We ran PBEsol on InGa2Al3Sb6 (P3m1, No. 156) (under 1 GPa pressure) (remark: without LO-TO splitting) and found that its highest optical phonon frequency at Γ is 329 1/cm.

When PtAl4Ga (P4/mmm, No. 123) is calculated with PET-OMat-S (machine-learned potential), the bulk modulus K is 88 GPa.

When AgInC4N4 (P-43m, No. 215) (under 3 GPa pressure) is calculated with HSE06, the calculated band gap Eg is 5.6 eV.

When Hf2PdPt3 (P4mm, No. 99) is calculated with PBEsol, the basal-plane ρλ is 10.69 10⁻¹⁶ Ω m², the ρλ product along [001] is 18.92 10⁻¹⁶ Ω m² and the Poisson's ratio (Voigt–Reuss–Hill average) is 0.396.

When K5H4Cl (Immm) is calculated with DD-PBE0, the calculated band gap Eg is 6.5 eV.

We ran r2SCAN+rVV10 on SnSc4S7 (P-3m1, No. 164) and found that its hole effective mass (harmonic mean over directions) is 1.315 m0.

We ran PBEsol on CaAuAs (P63mc, No. 186) and found that its cell parameter a is 4.390 Å, its unit cell dimension c is 7.779 Å, its crystallographic density Dx is 7.981 g/cm³ and its avg. NN distance rNN is 2.734 Å.

We ran vdW-DF-cx on Nb5Al (Cmmm, No. 65) and found that its density of electronic states g(E) within roughly 0.2 eV on either side of the Fermi level is 0.906 states/eV per atom.